DFT results

[HSE06 on r²SCAN+rVV10 geometries] polar orthorhombic (Pca21) ZrO2 with Al on 12.5% of the cation sites and compensating vacancies on 3.12% of the O sites, with the dopants clustered on neighbouring sites, stress-free, Zr28Al4O62 cell, lowest unconstrained path found for polarization reversal in 32 formula units (remark: not checked against measurements): transition-state energy for polarization switching, relative to the initial polar state = 25.4 meV per formula unit
[TASK] near-interfacial O_i defect in an a-HfO2/a-SiO2 stack, 1.0 Å into the amorphous HfO2 from interface 2, bonded to 2 Hf + 1 O at charge +2, bonded to 2 Hf + 1 Si at charge -2 (remark: one site in one model; one charge is only metastable; the glass itself may hold the carrier; the defect moves or rebonds away from this site; the same calculation in HSE06 missed its lab check): (+1/0) charge transition level above the VBM of amorphous HfO2 = -0.31 eV